Computed values

We ran r²SCAN+rVV10 on SiH₂I₂ on an otherwise clean Pd(111) surface (coverage 0.95 per nm², reacted: split into SiH (on Pd), H (on Pd) and 2 × I (on Pd), 1 Si-H and 2 I-Si bonds opened) and found that its shortest bond from adsorbate I to surface Pd is 2.65 Å, its shortest bond from adsorbate Si to surface Pd is 2.23 Å and its shortest bond from adsorbate H to surface Pd is 1.77 Å.